crystal & space group & case & method & WF [eV] \\
\hline
tetragonal SrCa3Zn2 & No. 99 & (110) face, d_slab = 5.3 Å & GGA-PBEsol & 2.81 \\
orthorhombic CoSn4 & No. 68 & (010) face, d_slab = 17.2 Å & DFT-LDA & 4.28 \\